Calculated properties

[PBEsol on HSE06 geometries] Si, Cu interstitial defect adjacent to a substitutional Zn atom (Cu(i)–Zn(Si)), charge 0, spin 1/2, about Cs symmetry, nucleus: Cu with 1 Zn at 2.32 Å and 7 Si at 2.52 to 2.89 Å, part of the defect, 2.53 Å from the atom with the most spin (remark: transition-metal guests' couplings missed their lab check; much of the isotropic part may be the PAW potential's error; the orbital term is left out, and may be large): ⁶³Cu isotropic hyperfine constant = -37.4 MHz
[DD-PBE0 on HSE06 geometries] 4H-SiC [P63mc], Cu on Si's site, 4H polytype, charge -1, spin 1, on the hexagonal site of Si, about C3v symmetry, nucleus: Cu with 4 C at 2.00 to 2.03 Å, part of the defect and with the most spin (remark: transition-metal guests' couplings missed their lab check; not fully relaxed; much of the isotropic part may be the PAW potential's error; the orbital term is left out, and may be large): ⁶³Cu isotropic hyperfine constant = -122 MHz
[PBEsol on HSE06 geometries] quartz (SiO2) [P3_221, No. 154], substitutional Cu impurity at the Si site (CuSi), charge 0, spin 3/2, about C2 symmetry, nucleus: Cu with 4 O at 1.78 to 1.79 Å, part of the defect and with the most spin (remark: transition-metal guests' couplings missed their lab check; much of the isotropic part may be the PAW potential's error; the orbital term is left out, and may be large): ⁶³Cu isotropic hyperfine constant = -158 MHz
[r2SCAN on HSE06 geometries] wurtzite ZnO [P63mc], Cu on Zn's site, charge 0, spin 1/2, about Cs symmetry, nucleus: Cu with 4 O at 1.89 to 2.01 Å, part of the defect and with the most spin (remark: transition-metal guests' couplings missed their lab check; much of the isotropic part may be the PAW potential's error; its structure isn't quite that of the measured centre; the orbital term is left out, and may be large): ⁶³Cu isotropic hyperfine constant = -195 MHz